In2SSe2 (Cm); DFT (LDA) (remark: doubtful); m_h* (harmonic average over directions) 0.666 m_e
Al4As2PSb (Pm); DFT-PBE; formation energy -0.40 eV/atom
YSc2N3 (P2/m), neutral Y antisite on the Sc site (YSc) (site 1 of 3), cell size N_atoms = 24; DFT-HSE06; calculated largest spacing between adjacent energy levels near the Fermi level 0.936 eV; calculated energy separation between the highest filled and lowest empty states 0.936 eV
SnSSe (P21/m), 2D form, 3L; PBE+D3(BJ); electron affinity 5.24 eV
Sr3SnHf2O9 (Cmmm); DFT-PBEsol; electron band mass 0.41 m_e
HfTa2Nb2C5 (Cm), neutral C vacancy defect (VC) (next to 3 Nb and 3 Ta), 30-atom cell, μ_i = μ_i(pure element); DFT-PBE; formation energy -0.10 eV
Mg14SiBi (Amm2), neutral Mg vacancy defect (VMg) (site 5 of 7), cell size N_atoms = 32; DFT-PBE; density of states N(E) averaged over approximately E_F ± 0.4 eV 0.449 states/eV per atom
Mg2SnGeN4 (Pc), substitutional C impurity at the N site (CN) (site 4 of 4), 12.5% C doping; DFT-PBE; calculated largest spacing between adjacent energy levels near the Fermi level 0.853 eV; calculated energy separation between the highest filled and lowest empty states 0.400 eV
In5Ga3Se5S3 (P1), neutral Ga vacancy (site 1 of 3), 32-atom cell; optB86b-vdW (remark: doubtful); total spin magnetic moment of the cell 0.003 μ_B; largest local spin magnetic moment μ_spin 0.000 μ_B
Ge4H, 2D form; DFT (LDA); electron work function 4.42 eV
(001) B20 nickel monosilicide surface (P213), 4.5 Å thick film; DFT-PBEsol (remark: doubtful: it includes the strain energy of another functional's geometry); surface energy σ 1.22 J/m2
indium(II) sulfide (R3m), 2D form, layer number N = 1; revPBE+D3(BJ); ionization potential 6.45 eV
(11-20) GaAl2P3 surface (P3m1), 7.7 Å thick film; DFT-PBEsol; mean nearest-neighbor separation 2.333 Å; distance between the top and bottom atomic planes of the slab 6.223 Å; minimum nearest-neighbour distance 2.319 Å
(10-10) RuNi surface (R-3m), 4.5 Å thick film; DFT-PBE; electron work function 4.74 eV
(010) MgCd2Zn2Te5 surface (Imm2), 6.7 Å thick film; PBE+D3; electron affinity 3.26 eV
NaAgPdH4 (I-4m2); RPBE; m_h* (harmonic average over directions) 0.956 m_e
Ta3NbO10 (Pm), neutral O vacancy defect (VO) (site 2 of 10), 28-atom cell, μ_i = μ_i(pure element); DFT-PBEsol (remark: doubtful: it includes the strain energy of another functional's geometry); formation energy 5.55 eV
Li2AuAlAs2 (R3m), substitutional Cd impurity at the Li site (CdLi) (10-fold site), 25% Cd doping; WC (remark: doubtful: this method may have relaxed the cell to another structure than the given one); density of states N(E) averaged over approximately E_F ± 0.4 eV 0.252 states/eV per atom
(001) rutile magnesium difluoride surface (P42/mnm), 10.8 Å thick film; TPSS (remark: doubtful: it includes the strain energy of another functional's geometry); surface energy σ 0.95 J/m2
(010) SnGeO4 surface (Cmmm), 13.1 Å thick film; LAK; electron affinity 6.20 eV
NbWSe4 (Cm), 2D form, layer number N = 1; rev-vdW-DF2; density of states N(E) averaged over approximately E_F ± 0.2 eV 0.590 states/eV per atom
WMoSTe3 (Cm), 2D form, 3L; r2SCAN+rVV10 (remark: doubtful); ionization potential 5.28 eV
Mg2BiSb3O12 (Cmm2); SevenNet-l3i5 (machine-learned potential); bulk modulus B 144 GPa
(010) nickel diantimonide surface (Pnnm), 12.6 Å thick film; DFT-PBEsol; surface energy σ 0.98 J/m2
LiSbO3 (R-3); DFT-HSE06; calculated smallest direct gap 5.043 eV
GaVC2 (P63mc); DFT-PBEsol; calculated smallest direct gap 1.023 eV
(100) zinc tin trioxide surface (C2/m), 6.3 Å thick film; RPBE; electron affinity 5.34 eV
Mg2CdHg3Te6 (C2); DFT-r2SCAN; m_h* (harmonic average over directions) 0.179 m_e; mixing energy relative to MgHg2Te3 and MgCd2Te3 in the I-4m2 structure 1.347 meV atom⁻¹
HfSnS4 (P3m1), substitutional As impurity at the S site (AsS) (site 4 of 4), 6.25% As doping; r2SCAN+rVV10 (remark: doubtful); total spin magnetic moment of the cell 0.376 μ_B; largest local spin magnetic moment μ_spin 0.109 μ_B
Cr2BrCl5, 2D form; HSEsol (remark: doubtful: it includes the strain energy of another functional's geometry); mixing enthalpy ΔH_mix with respect to CrBr3 and CrCl3 in the same 2D structure 2.364 meV atom⁻¹
CsLiAu2S2 (C2/m); mBJ; calculated bandgap 3.13 eV
periclase (magnesium monoxide), (110)-oriented surface, 14.9 Å thick film; DFT (LDA); electron affinity 2.82 eV; vs experiment: MgO (Fm-3m): electron affinity = 1 eV